First-principles data

crystal	case	method	remark	distance of closest approach r0 at E = 1 eV [Å]	distance of closest approach r0 at E = 3 eV [Å]	distance of closest approach r0 at E = 10 eV [Å]	distance of closest approach r0 at E = 30 eV [Å]	distance of closest approach r0 at E = 100 eV [Å]
isolated neutral Tc–Tl diatomic system	lowest state found, head-on (180° c.m. scattering), c.m. energies	scalar-relativistic MP2	not checked against measurements; lacks spin-orbit coupling, which matters here	2.195	2.029	1.785	1.538	1.245